First-principles data

cubic YScIr₂ in Fm3̄m, cubic by r2SCAN → cell volume per atom 18.3 A^3/atom
double perovskite Ba₂LuSbO₆, gap: HSE06 by the Bethe-Salpeter equation (on r2SCAN's bands, from HSE06's gap) → optical gap (first bright exciton, based on the HSE06 fundamental gap) 5.29 eV
Ra2BaI3F3 in Cmme by HSE06 → computed VBM–CBM gap 5.19 eV
trigonal Bi₂As in P3̄m1, trigonal by vdW-DF3-opt2 → cell volume per atom 30.4 A^3/atom
hexagonal LiSrSb in P6₃/mmc, hexagonal by HSE06 → net spin moment 0.00 μB/atom
Cs2TiF6 in P-3m1 by r2SCAN → highest Γ-point phonon frequency without LO–TO splitting 589 cm^-1, position of the strongest Raman peak between 120 and 400 cm⁻¹ 279 cm^-1, Raman scattering efficiency of the strongest peak in the 120–400 cm⁻¹ range 35.3 10⁻⁹ per cm and steradian, total Raman scattering efficiency in the 120–400 cm⁻¹ range (excluding LO modes) 46.1 10⁻⁹ per cm and steradian, Raman area ratio A_peak/A_total (strongest peak within 120–400 cm⁻¹ over full spectrum) 29 %
cubic AgTeS in P2₁3, cubic by r2SCAN → E_f -0.03 eV/atom
orthorhombic HfO₂ in Pnma, orthorhombic by r2SCAN → E_f -3.77 eV/atom [experiment: HfO2 (hafnia): formation enthalpy -1113 kJ/mol, or -3.8457 eV/atom (298.15 K)]
monoclinic Li₃Ge₄Cl₁₁ in C2, monoclinic, gap: HSE06, wavelength: 589, thickness: 500 by r2SCAN+D4 → computed Kane energy EP of the lowest direct interband transition 1.90 eV
tetragonal YTe₅ in P4/nmm, tetragonal by r2SCAN+rVV10 → E_f -0.66 eV/atom
orthorhombic Na₂SrCdSb₂ in Pmn2₁, orthorhombic by r2SCAN → cell volume per atom 29.5 A^3/atom
orthorhombic ordered In₀.₅Ga₀.₅N in Pna2₁, orthorhombic by r2SCAN → dh 0.1 pC/N, lowest eigenvalue of the piezoelectric strain tensor d_3jk (field along polar axis 3) -2.7 pC/N, maximum shear piezoelectric coefficient 7.1 pC/N, largest squared coupling factor of the thickness-shear mode 4.3 %